First-principles data

crystal, space group, system, method, formation energy [eV]
ordered Si0.5Ge0.5, P3m1, "neutral Si self-interstitial, 36-atom cell, Si-rich growth conditions", MACE-MPA-0 (machine-learned potential), 2.3
α-TeO2, P41212, "neutral O vacancy, 24-atom cell, Te-rich", PBEsol, 1.0